DFT results

a single Mg adatom at an A step (with a square microfacet) of Au(111) by RPBE (remark: the adatom is metastable, as it's lower once it enters or rearranges the surface) => E(step foot) − E(terrace) -0.691 eV
single hafnium adatom at the B-type step edge, with its triangular microfacet, on titanium (0001) by RPBE (remark: the adatom is metastable, as it's lower once it enters or rearranges the surface) => E(step foot) − E(terrace) -0.913 eV
a single Ag adatom at a B step (with a triangular microfacet) of Pt(111) by r2SCAN+rVV10 (remark: the slab's magnetism may be an artefact) => E(step foot) − E(terrace) -0.586 eV
a single Cr adatom at an A step (with a square microfacet) of Rh(111) by PBEsol => E(step foot) − E(terrace) -1.051 eV
a single Al adatom at a B step (with a triangular microfacet), with Co in every second site of its edge, of Al(111) by r2SCAN+rVV10 (remark: the adatom is metastable, as it's lower once it enters or rearranges the surface; the adatom is partly embedded, or the surface buckles under it; the slab's magnetism may be an artefact; the clean slab's structure differs between functionals; the added element's arrangement is assumed) => E(step foot) − E(terrace) -1.177 eV
a single Sb adatom at an A step (with a square microfacet) of Zn(0001) by r2SCAN+rVV10 => E(step foot) − E(terrace) -1.143 eV
single adatom of Mg at a step of type A (square microfacet) on Hf(0001) by PBEsol => E(step foot) − E(terrace) -0.376 eV